Calculated properties

compound  system  functional  remark  result
one Na atom on suspended single-layer 1H-MoSe2 with a vacancy cluster of one Mo plus three nearest-neighbour Se atoms, cut from the top face  adsorbed state for incidence from below  r²SCAN+rVV10  this method missed its lab check  z coordinate relative to the sheet's mid-plane -2.75 Å
lone lithium atom on a free-standing one-layer 1T-ZrS2 membrane with one missing S atom in the top face  adsorption from the upper side, relaxed  r²SCAN+rVV10  this method missed its lab check  z coordinate relative to the sheet's mid-plane 2.74 Å
Bi/1H-WS2 free-standing monolayer with two adjacent top-face S monovacancies (one Bi atom)  activated state for permeation through the membrane  r²SCAN+rVV10  -  z coordinate relative to the sheet's mid-plane -0.62 Å; q_Bader(Bi) 0.64 e; Hirshfeld moment on Bi 0.07 μB; total spin magnetic moment 1 μB; minimum Bi–S distance 2.45 Å; minimum Bi–W distance 2.60 Å
lone iridium atom on a free-standing one-layer 1T-TiS2 membrane with one missing S atom in the top face  activated state for permeation through the membrane  r²SCAN+rVV10  -  z coordinate relative to the sheet's mid-plane 0.71 Å; q_Bader(Ir) -0.09 e; Hirshfeld moment on Ir 0.09 μB; total spin magnetic moment 2.99 μB; minimum Ir–S distance 2.29 Å; minimum Ir–Ti distance 2.44 Å
single Pd atom on unsupported 1H-phase MoSe2 monolayer with one substitutional O at an upper-face Se site  activated state for permeation through the membrane  r²SCAN+rVV10  -  z coordinate relative to the sheet's mid-plane 1.14 Å; q_Bader(Pd) 0.02 e; Hirshfeld moment on Pd 0.02 μB; total spin magnetic moment 0 μB; minimum Pd–Se distance 2.34 Å; minimum Pd–Mo distance 2.38 Å
Al adatom on a free-standing 1H-MoS2 monolayer containing a single top-layer S vacancy  adsorption from the upper side, relaxed  r²SCAN+rVV10  this method missed its lab check  z coordinate relative to the sheet's mid-plane 2.03 Å
one Ga atom on free-standing monolayer 1H-MoS2 with two neighbouring S vacancies in the upper face  where it lands from below  r²SCAN+rVV10  this method missed its lab check  z coordinate relative to the sheet's mid-plane -3.43 Å
single Na atom on unsupported 1H-phase MoTe2 monolayer with one substitutional O at an upper-face Te site  adsorption from the upper side, relaxed  r²SCAN+rVV10  this method missed its lab check  z coordinate relative to the sheet's mid-plane 3.21 Å
one Au atom on free-standing monolayer 1T-ZrS2 with one S vacancy in the upper face  where it lands from above  r²SCAN+rVV10  this method missed its lab check  z coordinate relative to the sheet's mid-plane 1.61 Å
Bi adatom on free-standing single-layer hexagonal BN with an SW defect  activated state for permeation through the membrane  r²SCAN+rVV10  the atom heals the defect  z coordinate relative to the sheet's mid-plane 0.00 Å; q_Bader(Bi) 1.15 e; Hirshfeld moment on Bi 0.54 μB; total spin magnetic moment 1 μB; minimum Bi–N distance 2.03 Å; minimum Bi–B distance 2.46 Å
Nb adatom on free-standing 1H-WSe2 monolayer with a W monovacancy  adsorbed state for incidence from below  r²SCAN+rVV10  this method missed its lab check  z coordinate relative to the sheet's mid-plane -2.46 Å
single Sb atom on unsupported 1H-phase WS2 monolayer with one substitutional O at an upper-face S site  activated state for permeation through the membrane  r²SCAN+rVV10  -  z coordinate relative to the sheet's mid-plane -0.28 Å; q_Bader(Sb) 0.64 e; Hirshfeld moment on Sb 0.05 μB; total spin magnetic moment 1 μB; minimum Sb–S distance 2.35 Å; minimum Sb–W distance 2.48 Å
Pd adatom on a free-standing 1H-MoTe2 monolayer containing a single top-layer Te vacancy  adsorbed state for incidence from below  r²SCAN+rVV10  this method missed its lab check  z coordinate relative to the sheet's mid-plane -3.04 Å
Mn adatom on a free-standing 1H-WS2 monolayer containing a single top-layer S vacancy  adsorption from the upper side, relaxed  r²SCAN+rVV10  this method missed its lab check  z coordinate relative to the sheet's mid-plane 1.91 Å
K adatom on a free-standing 1H-MoS2 monolayer containing a single top-layer S vacancy  activated state for permeation through the membrane  r²SCAN+rVV10  -  z coordinate relative to the sheet's mid-plane -0.84 Å; q_Bader(K) 0.63 e; Hirshfeld moment on K 0.03 μB; total spin magnetic moment 1 μB; minimum K–Mo distance 2.49 Å; minimum K–S distance 2.52 Å
GaSe monolayer, free-standing, with one top-side Se point vacancy and one Bi atom  adsorption from the upper side, relaxed  r²SCAN+rVV10  this method missed its lab check  z coordinate relative to the sheet's mid-plane 2.97 Å
Pd adatom on freestanding 1T-PtSe2 (monolayer) with an isolated Pt vacancy  activated state for permeation through the membrane  r²SCAN+rVV10  the highest hop lies on one face, not in the crossing  z coordinate relative to the sheet's mid-plane 2.68 Å; q_Bader(Pd) 0.11 e; Hirshfeld moment on Pd 0.00 μB; total spin magnetic moment 0 μB; minimum Pd–Se distance 2.42 Å; deformation energy of the sheet 0.17 eV
one Fe atom on free-standing monolayer 1H-WS2 with a vacancy of one W and three of its S neighbours (cut from the upper face)  where it lands from below  r²SCAN+rVV10  this method missed its lab check  z coordinate relative to the sheet's mid-plane -0.21 Å
lone vanadium atom on a free-standing one-layer 1T-PtSe2 membrane with one missing Se atom in the top face  adsorbed state for incidence from below  r²SCAN+rVV10  this method missed its lab check  z coordinate relative to the sheet's mid-plane -2.70 Å
Y/1H-WS2 free-standing monolayer with two adjacent top-face S monovacancies (one Y atom)  adsorption from the upper side, relaxed  r²SCAN+rVV10  this method missed its lab check  z coordinate relative to the sheet's mid-plane 2.32 Å
lone cobalt atom on a free-standing one-layer 1T-HfSe2 membrane with one missing Se atom in the top face  adsorbed state for incidence from below  r²SCAN+rVV10  this method missed its lab check  z coordinate relative to the sheet's mid-plane -1.13 Å
lone tungsten atom on a free-standing one-layer 1T-PtS2 membrane with one missing S atom in the top face  activated state for permeation through the membrane  r²SCAN+rVV10  -  z coordinate relative to the sheet's mid-plane -2.72 Å; q_Bader(W) 0.85 e; Hirshfeld moment on W 3.73 μB; total spin magnetic moment 4 μB; minimum W–S distance 2.31 Å; minimum W–Pt distance 2.99 Å
one Li atom on free-standing monolayer 1H-WSe2 with two neighbouring Se vacancies in the upper face  where it lands from below  r²SCAN+rVV10  this method missed its lab check  z coordinate relative to the sheet's mid-plane -3.18 Å
single Cs atom on unsupported 1H-phase MoS2 monolayer with one substitutional O at an upper-face S site  adsorption from the upper side, relaxed  r²SCAN+rVV10  this method missed its lab check  z coordinate relative to the sheet's mid-plane 3.84 Å